Calculated properties

crystal & space group & system & method & remark & result \\
\hline
(110) surface of molybdenum, initially bare, with 4.8 chlorine atoms added per square nanometer & - & recoil ejection of Mo from the surface, surface-normal outward recoil, Mo with 10 Mo-Mo / 2 Mo-Cl bonds to the surface, 1.82 Å below the topmost atom, lateral cell 0.84 nm², 0 K & r²SCAN molecular dynamics & not checked against measurements & outward kinetic energy of the emitted molybdenum atom far from the surface, estimated for a recoil of 9.989 eV 0.04 eV \\
amorphous indium-zinc oxide (5:1 In:Zn) & - & In atom (bonded to 5 O; 3.72 Å from the defect) at an O vacancy (charge +2; the missing O was bonded to 3 In; nearest metals In at 1.9 Å, In at 2.1 Å, In at 3.0 Å, In at 3.6 Å and In at 3.7 Å) & LAK on r²SCAN geometries & such values missed their lab check, which had only other elements; a learned potential made the glass; includes a lasting rearrangement of the glass & C_Q(¹¹⁵In) 142 MHz \\
4H-silicon carbide & P6$_{3}$mc & defect pair of As at the Si position and vanadium at the Si position, at the h site of Si and the k site of Si, spin moment 0 μB in charge state +2 and 1 μB in charge state +1 & HSE & the pair isn't bound at some charges; such energies were too low in their lab check & photon energy of vertical emission on electron capture at charge +2, if radiative 2.23 eV; Franck-Condon photoionization energy for electron release from charge +1 2.92 eV; vertical emission energy for recombination of a valence band hole with the defect in charge state +1 0.22 eV; vertical photoionization energy for hole emission from charge state +2 0.91 eV \\
non-crystalline In–Ga–Zn oxide with [In]:[Ga]:[Zn] = 5:1:6 & - & O atom (neighbours In at 2.02 Å (which has 5 O), In at 2.08 Å (5 O), In at 2.17 Å (6 O), In at 2.58 Å (6 O)), defect-free, melt-quenched sample 6, broadened by 1 eV, energy scale aligned to the experimental peak of ZnO & LAK with a full core hole on r²SCAN geometries & not checked against measurements; a learned potential made the glass & peak absorption cross section at the oxygen K edge (1st peak out of 2) 0.80 Mb; X-ray absorption cross-section σ at the 2nd of 2 O K-edge peaks 0.79 Mb \\
amorphous gallium-zinc oxide (2:1 Ga:Zn) & - & Ga atom (bonded to 4 O; 2.56 Å from the defect) at interstitial H (charge +1; as a hydroxyl; nearest metals Ga at 2.5 Å, Ga at 2.6 Å, Ga at 2.7 Å, Zn at 2.9 Å and Ga at 2.9 Å) & r²SCAN & not checked against measurements; a learned potential made the glass; includes a lasting rearrangement of the glass; without the cell's charged background, about 0.2 eV higher per unit of positive charge; with the core hole its sign may differ & initial-state Ga 1s core-level shift (CLS) from the mean Ga binding energy in the defect-free film 0.16 eV; initial-state chemical shift of the Ga 1s XPS binding energy from the same atom's defect-free value 0.19 eV \\
third intermediate, OH⁻(aq) cleavage of Si-O in SiF$_{3}$-OSiH$_{3}$ (cluster model of SiO$_{2}$) & - & 4 further explicit waters, etchant at 1 mol/L, associative path; at this point: adduct & ωB97M-V/SMD//B3LYP-D4 & - & Wiberg bond index of the Si–O bond to the leaving group 0.47; charge of the central Si in Knizia's intrinsic atomic orbital scheme 1.91 e; IAO atomic charge on the departing O atom -0.97 e \\
Ni$_{2}$Si (dinickel silicide) & Pnma & vacancy-mediated migration of Mo, replacing nickel, paired with a nickel vacancy, b the shortest and c the longest axis & RPBE on r²SCAN geometries & not checked against measurements; activation energies built on it missed their lab check & E$_{m}$ along [010] 1.64 eV; upper limit on the migration energy for diffusion in all three dimensions 2.21 eV; E$_{saddle}$,max (solute hops) − E$_{min}$ (solute–vacancy pair) 1.47 eV \\
polar orthorhombic Hf$_{0.25}$Zr$_{0.75}$O$_{2}$ (space group 29) with cation-site Sc at 12.5% and compensating O vacancies on 3.12% of the O sublattice & - & 0 GPa, Zr$_{21}$Hf$_{7}$Sc$_{4}$O$_{62}$ quasirandom supercell, single configuration, single domain, 1-axis on the long axis, 3-axis on the polarization vector as defined from cubic fluorite & r²SCAN+rVV10 & not checked against measurements & e$_{31}$ 1.51 C/m2; e$_{32}$ -1.65 C/m2; e$_{15}$ 0.12 C/m2; e$_{24}$ 0.86 C/m2 \\
amorphous indium-gallium oxide (3:1 In:Ga) & - & O atom (bonded to 4 In; 3.61 Å from the defect) at interstitial H (charge +1; as a hydroxyl; nearest metals Ga at 2.5 Å, In at 2.5 Å, In at 2.6 Å, In at 2.6 Å and In at 3.1 Å) & r²SCAN & not checked against measurements; a learned potential made the glass; without the cell's charged background, about 0.2 eV higher per unit of positive charge; with the core hole its sign may differ & initial-state O 1s core-level shift (CLS) from the mean O binding energy in the defect-free film 0.29 eV; initial-state chemical shift of the O 1s XPS binding energy from the same atom's defect-free value 0.03 eV \\
S substituting for Ni at the coincidence interface of Si-terminated NiSi2(111) with Si-terminated 3C-SiC(111) & - & one solute atom per 1.13 nm², matched at 9:13 surface cells, rotated by 13.9°, SiC strained by 2.9% and 2.9% & r²SCAN & this method missed its lab check; an idealized interface, with no sites tried inside the SiC; the conductor would break within itself first & Rice-Wang strengthening energy per solute atom (positive = strengthening, negative = embrittling), solute remaining on the NiSi$_{2}$ surface -1.59 eV; ΔW$_{sep}$/A, solute on the NiSi$_{2}$ fracture surface -0.23 J m⁻² \\
Si(NH$_{2}$)$_{2}$(OH)-NHSiH$_{3}$ (silicon nitride cluster model) + H$_{3}$PO$_{4}$ in water at the first intermediate of Si-N cleavage & - & 2 further explicit waters, etchant at 1 mol/L, associative path; at this point: adduct & B3LYP-D4/C-PCM & - & Si-N bond distance (bond to the leaving group) 1.718 Å \\
surface-hydroxylated m-HfO$_{2}$(001) (7.6 OH_br/nm²) & - & Al atom (in AlCl2; bonded to 2 Cl, and to 3 O of the surface) of the adsorbed product of the step O-H* + AlCl3 → O-AlCl2* + HCl, surface coverage 0.95 nm⁻² & PBEsol ΔSCF on r²SCAN+rVV10 geometries & not checked against measurements; the product may have lower forms & ΔE$_{B}$(Al 2p3/2) relative to Al bound to 3 Cl in AlCl$_{3}$(g) -3.33 eV \\
bare Ge(100) in the p(2×2) buckled-dimer reconstruction & - & surface Ge atom (bonded to 3 Ge, and to W of the adsorbate; 0.4 Å below the adsorbate-free surface's top heavy atom; one of 2 alike) beside the adsorbed product of the step WF5* → WF4* + F* (earlier: WF6 dissociates at its bond to F), surface coverage 0.78 nm⁻² & r²SCAN ΔSCF on r²SCAN+rVV10 geometries & its lab check passed, but had no case like this; a 3p hole stands in for the 3d one; the product may have lower forms; less sure, as electrons probably drifted into a level that the hole pulls down & Ge 3d5/2 core ionization energy (relative to the vacuum level of the surface with no adsorbate, calibrated using one experimental peak) 33.54 eV; Ge 3d5/2 CLS relative to the substrate component -0.26 eV; final-state (screening) contribution to the Ge 3d5/2 binding energy shift from the substrate line -0.02 eV \\
Ti$_{2}$AlC & P6$_{3}$/mmc & vacancy-mediated migration of Sb, substitutional on the Al site, paired with V_Al & RPBE on r²SCAN geometries & not checked against measurements & impurity–vacancy binding energy (positive if attractive) 0.21 eV \\
Br adsorbed on clean Al(100), coverage 12.6 nm⁻² & - & removal of one surface atom as AlBr3(g), 1.27 nm² slab cell & rev-vdW-DF2//r²SCAN+rVV10 & not checked against measurements; a rebuilt layer, which a real surface needn't reach; an upper bound & ΔE$_{removal}$ at the most favorable site found, with any ligands drawn from the surface 0.70 eV \\
polar orthorhombic Hf$_{0.75}$Zr$_{0.25}$O$_{2}$ (space group 29) with cation-site Mg at 3.12% and compensating O vacancies on 1.56% of the O sublattice & - & zero pressure, single Hf$_{23}$Zr$_{8}$MgO$_{63}$ SQS realization, uniform (no nucleation or domain walls) switching through the tetragonal phase & LDA & not checked against measurements & ferroelectric switching barrier 50.4 meV per formula unit; energy of the switched state relative to the initial state, with the dopant sites unchanged 8.6 meV per formula unit; half of the polarisation reversal 2P_s along the c-axis 52.7 μC cm⁻² \\
CH$_{3}$CHCH$_{3}$(a) → CH$_{3}$CHCH$_{2}$(a) + H(a) on Ti$_{5}$Si$_{3}$(0001)-Si/Ti & - & - & optB88-vdW//rev-vdW-DF2 & not checked against measurements; the program warned about an electronic state & surface reaction energy ΔE, each adsorbate in its own cell -0.83 eV \\
Al(C2H5)I2 adsorbed on Al-terminated D023-ZrAl3(110) & - & - & detailed balance with unit sticking on rev-vdW-DF2 & this method missed its lab check on binding energies; some starts fell apart, so it may be short-lived & log10 k$_{des}$(200 °C) in s⁻¹ -4.7; log10 k$_{des}$(300 °C) in s⁻¹ -0.8; log10 k$_{des}$(400 °C) in s⁻¹ 1.9 \\
2H-WS2 & P63/mmc & vacancy of S next to interstitial H, 2H polytype, at the measured lattice, charge -1, C3v symmetry, local vibrational mode: the highest of 2 & r²SCAN & the ground state's spin is unsure & deuterium isotopic shift Δν in the harmonic approximation (D substituted for the defect H) -345.5 cm⁻¹; harmonic frequency ratio r = ω(H)/ω(D) for deuterium substitution of the defect's hydrogen 1.410 \\
amorphous gallium-zinc oxide (5:1 Ga:Zn) & - & O atom (bonded to 3 Ga; 2.72 Å from the defect) at an O vacancy (charge 0; the missing O was bonded to 3 Ga; nearest metals Ga at 1.5 Å, Ga at 1.7 Å, Ga at 2.9 Å, Ga at 3.0 Å and Zn at 3.5 Å) & r²SCAN & such values missed their lab check; a learned potential made the glass & C_Q(¹⁷O) 6.32 MHz; EFG asymmetry parameter η 0.41 \\
clean (10$\bar{1}$0)-oriented AlN surface & - & Cl atom (bonded to Cl, and to Al of the surface) of intact adsorbed Cl2, surface coverage 1.08 nm⁻² & r²SCAN+rVV10 & at best metastable, as a reacted form is lower & Cl–Cl bond length 2.24 Å; d(Cl–Al_surf) 2.24 Å; z − z(top heavy atom of the adsorbate-free surface) 2.0 Å \\
Si$_{52}$N$_{56}$H$_{16}$ model of Si-rich a-SiN:H with 13% hydrogen content & - & reaction Si-H + H2 → Si-H + H2 of one molecule with one Si-H bond, at one 1.5 Å bond picked for a low transition state, with the attacked Si bonded to 1 H, 1 N and 2 Si, and the leaving H to 1 Si & r²SCAN+rVV10 & this method missed its lab check on reaction energies; the glass is a bond-switching model; an exchange, so it measures only a rearrangement of the glass; the search may have missed a lower form & energy of reaction (referenced to the free gas and pristine glass, with the byproduct desorbed to the gas phase, negative when favorable) 0.00 eV \\
α-quartz silica & - & nearest-neighbor N$_{\mathrm{O}}$–Zr$_{\mathrm{Si}}$ pair, defect charge +2, electron spin 1/2, point symmetry ~C1 & PBEsol on HSE06 geometries & - & total nitrogen spin population 0.55 electrons; total oxygen spin population 0.42 electrons; total silicon spin population 0.02 electrons; total zirconium spin population 0.01 electrons \\
B_1 on W(211) & - & - & GGA-PBEsol & - & shortest distance to an W atom at the most stable adsorption site 2.17 Å; height h at the preferred adsorption site, above the top atom of the clean surface 0.57 Å; Bader charge at the preferred adsorption site -0.73 e; absolute Hirshfeld spin moment of the adatom at its most stable site 0.00 μ_B \\